Compound; System; Functional; Remark; E_TS relative to the separated reactants [eV]; Activation barrier relative to the adsorbed state [eV]
a-SiO2 (4.1 OH/nm²); "reaction MoF6 → MoF5* + F* at a full inhibitor layer of (dimethylamino)trimethylsilane (bound by SiMe3(NMe2) + H* → SiC3H9* + C2H7N; 2.8 per nm²), 1.45 nm² cell"; rev-vdW-DF2//r2SCAN+rVV10; "not checked against measurements; from a constrained structure, not a true saddle; includes a rearrangement of the surface; one patch of a glass that a learned potential made; the slab has a lower form"; 0.87; 1.14